Task: estimate the r2SCAN meta-GGA result for type-II clathrate elemental silicon.
Answer: highest phonon frequency ω_max 489 1/cm, arithmetic mean of the phonon frequencies 327 1/cm, Debye temperature θD from the average phonon frequency 628 K, width of the widest forbidden frequency range between phonon bands 10 1/cm, zero-point vibrational energy 60.9 meV atom⁻¹ and specific heat at constant volume at 298 K 0.710 J g⁻¹ K⁻¹
In experiments on Si (diamond, Fd-3m), the Debye temperature is 640 K (300 K).